Simulation summary

When the reaction Ru(tmm)(CO)3 → Ru(tmm)(CO)2* + CO* (Ru(tmm)(CO)3 = tricarbonyl(trimethylenemethane)ruthenium) at a full inhibitor layer of phenylphosphonic acid (bound by PhPO3H2 → PC6H6O3* + ½ H2; 1.9 per nm²) on bare Ru(0001) surface (cell footprint 1.57 nm²) is calculated with r2SCAN+rVV10 (remark: not checked against measurements; the inhibitors move aside, over an unknown barrier), the reaction energy from the separated reactants to the adsorbed products is -0.87 eV.

We ran transition-state theory on HSE06-D3(BJ)//r2SCAN+rVV10 on the reaction Ru(PhEt)(Et-chd) → Ru(PhEt)* + Et-chd (Ru(PhEt)(Et-chd) = (1-ethyl-1,4-cyclohexadiene)(ethylbenzene)ruthenium) on wurtzite-type CoO(0001) surface with a bridging OH coverage of 5.7 nm⁻² (model of the native oxide of Co) (surface cell area 1.40 nm², p = 10 Pa) (remark: r2SCAN+rVV10 missed its lab check on sticking probabilities; a lower path may exist; crowded by its periodic images) and found that its log10 of the net rate per site in s⁻¹ at 150 °C, ignoring competing reactions is -6.9, its log10 of the net rate per site in s⁻¹ at 250 °C, ignoring competing reactions is -5.8, its log10 of the net rate per site in s⁻¹ at 350 °C, ignoring competing reactions is -5.0 and its log10 of the net rate per site in s⁻¹ at 450 °C, ignoring competing reactions is -4.4.

When the reaction Ru(PhEt)(Et-chd) → C16H21Ru* + H* (by C-H scission; Ru(PhEt)(Et-chd) = (1-ethyl-1,4-cyclohexadiene)(ethylbenzene)ruthenium) on bare Cu(111) surface (surface cell area 1.48 nm², p = 10 Pa) is calculated with transition-state theory on optB88-vdW//r2SCAN+rVV10 (remark: r2SCAN+rVV10 missed its lab check on sticking probabilities; a lower path may exist; with estimated vibrations), the log10 of the forward rate constant from the adsorbed state (s⁻¹) at 250 °C is 0.2.

When the reaction Ru(EtCp)* + H2 → RuH(EtCp)* + H* (with that H on an atom that held the fragment) on product state of O-H* + Ru(EtCp)(dmpd) → O-Ru(EtCp)* + Hdmpd on a-HfO2 at 6.7 OH nm⁻² (cell footprint 1.19 nm²) is calculated with r2SCAN+rVV10 (remark: not checked against measurements; an approximate top, which may be no true saddle; one patch of a glass that a learned potential made; the reference surface relaxed to a lower form), the transition-state energy relative to the separated reactants is 0.41 eV.

We ran transition-state theory on optB88-vdW//r2SCAN+rVV10 on the reaction [C6H5N]H* + Ru(EtCp)2 → [C6H5N]Ru(EtCp)* + EtCpH (Ru(EtCp)2 = bis(ethylcyclopentadienyl)ruthenium) at a full inhibitor layer of aniline (bound by aniline → C6H6N* + ½ H2; 3.0 per nm²) on bare Rh(111) (0.99 nm² cell, gas at 10 Pa) (remark: not checked against measurements; crowded by its periodic images; its electronic state is in doubt; r2SCAN+rVV10's magnetism here may be an artefact; with estimated vibrations) and found that its log10 of the forward rate constant from the adsorbed state (s⁻¹) at 250 °C is -9.0.

When the reaction O-H* + Ru(tmm)(CO)3 → O-Ru(CO)3(tmm·H)* (Ru(tmm)(CO)3 = tricarbonyl(trimethylenemethane)ruthenium) at a full inhibitor layer of (dimethylamino)dimethyl(3,3,3-trifluoropropyl)silane (bound by SiMe2(C2H4CF3)(NMe2) + H* → SiC5H10F3* + C2H7N; 2.1 per nm²) on amorphous SiO2 with 4.1 OH per nm² (1.45 nm² cell, gas at 10 Pa) is calculated with transition-state theory on rev-vdW-DF2//r2SCAN+rVV10 (remark: not checked against measurements; from a constrained structure, not a true saddle; one patch of a glass that a learned potential made; the slab has a lower form; with estimated vibrations), the Arrhenius activation energy of the reaction from the adsorbed state at 250 °C is 1.52 eV, the log10 of the forward rate constant from the adsorbed state (s⁻¹) at 250 °C is -2.7, the log10 of the backward rate constant (s⁻¹) at 250 °C is 6.1 and the log10 of forward reaction events per site per second at 250 °C, disregarding the reverse reaction is -12.0.

We ran HSE06-D3(BJ)//r2SCAN+rVV10 on the reaction Ru(PhEt)(Et-chd) → Ru(PhEt)* + Et-chd (Ru(PhEt)(Et-chd) = (1-ethyl-1,4-cyclohexadiene)(ethylbenzene)ruthenium) on amorphous Si2N2O with 1.7 NH2, 3.4 OH and 3.4 NH per nm² (1.18 nm² cell) (remark: r2SCAN+rVV10 missed its lab check on barriers; a lower path may exist; from a constrained structure, not a true saddle; its edge-sharing tetrahedra may be unusually reactive; one patch of a glass that a learned potential made; the slab has a lower form) and found that its activation energy from the adsorbed state is 2.52 eV and its transition-state energy relative to the separated reactants is 1.44 eV.

We ran RPBE//r2SCAN+rVV10 on the reaction HfCpCl3 → C5H4Cl3Hf* + H* (by C-H scission, on the surface's metal atoms; HfCpCl3 = trichloro(cyclopentadienyl)hafnium) on bare cubic TaN(100), distorted (cell footprint 1.54 nm²) (remark: r2SCAN+rVV10 missed its lab check on barriers; a structure isn't fully relaxed; its electronic state is in doubt; the ideal slab's distortion is peculiar to this cell) and found that its transition-state energy relative to the separated reactants is 0.39 eV.